1. Cd₃TeSe₂ (Imm2): HSE06 net spin moment 0.00 μ_B/atom
2. Mg₄Pd₅Sb₄ (P4̄m2): r2SCAN+rVV10 net spin moment 0.00 μ_B/atom
3. Os₂Be₂SiP (C2): r2SCAN net spin moment 0.00 μ_B/atom
4. Ca4Bi2Se (Fd-3m): r2SCAN net spin moment 0.00 μ_B/atom